{"formula": "zinc blende ZnSe", "case": "(110) surface, 8.0 Å thick film", "experiment": "surface energy = 0.6 J/m² ((110) face, fracture energy, fracture experiments)", "xc": "PBE", "surface energy [J/m2]": 0.39}
{"formula": "Mg2 Pd1 Zn1", "sg": "P4/mmm, tetragonal", "case": "(110) surface, 9.1 Å thick film", "xc": "revPBE", "remark": "doubtful: it includes the strain energy of another functional's geometry", "surface energy [J/m2]": 0.95}
{"formula": "Rb2S3", "sg": "Cmc21", "case": "(100) surface, 11.0 Å film", "xc": "PBE", "remark": "doubtful: it includes the strain energy of another functional's geometry", "surface energy [J/m2]": 0.28}
{"formula": "Ga1 Ru3", "sg": "P6₃/mmc, hexagonal", "case": "(0001) surface, 10.8 Å thick film", "xc": "PET-OMAD-S (machine-learned potential)", "surface energy [J/m2]": 1.97}
{"formula": "wolframite-type InTaO₄", "case": "(001) surface, 5.2 Å thick film", "xc": "optB88-vdW", "remark": "doubtful: it includes the strain energy of another functional's geometry", "surface energy [J/m2]": 1.51}
{"formula": "Nb1 O4 V1", "sg": "Imm2, orthorhombic", "case": "(100) surface, 5.9 Å thick film", "xc": "PBEsol", "surface energy [J/m2]": 0.50}
{"formula": "Mg3P2", "sg": "P-3m1", "case": "(11-20) surface, 6.2 Å film", "xc": "SevenNet-0 (machine-learned potential)", "surface energy [J/m2]": 0.85}
{"formula": "lautite (CuAsS)", "sg": "Pnma", "case": "(010) surface, 5.6 Å film", "xc": "r2SCAN", "remark": "doubtful: it includes the strain energy of another functional's geometry", "surface energy [J/m2]": 0.53}
{"formula": "BaCd2CTe", "sg": "P3m1", "case": "(11-20) surface, 6.6 Å film", "xc": "PBEsol", "remark": "doubtful: it includes the strain energy of another functional's geometry", "surface energy [J/m2]": 0.48}
{"formula": "Ag4 O4 W1", "sg": "I4/mmm, tetragonal", "case": "(001) surface, 9.7 Å thick film", "xc": "PET-OMat-S (machine-learned potential)", "surface energy [J/m2]": 0.26}
{"formula": "As1 Fe2", "sg": "P4/nmm, tetragonal", "case": "(100) surface, 5.4 Å thick film", "xc": "PBEsol", "surface energy [J/m2]": 1.83}
{"formula": "rutile SnO₂", "sg": "P4₂/mnm, tetragonal", "case": "(001) surface, 4.8 Å thick film", "xc": "revPBE", "remark": "doubtful: it includes the strain energy of another functional's geometry", "surface energy [J/m2]": 1.74}